First-principles data

Compound; Symmetry; Case; Method; Result
AgNi3Al4; Cmmm, No. 65; -; r2SCAN-L; atomic volume 12.9 Å3/atom
CaMg3Se4; Pm-3m, No. 221; -; PBEsol; electron effective mass m* 0.28 mₑ
Rb4SSe; R-3m, No. 166; on the lattice of K4SSe; PBEsol; calculated minimum direct energy gap 2.408 eV
Cs4AuCuAs2; C2/m, No. 12; at 4 GPa; r2SCAN; atomic volume 30.8 Å3/atom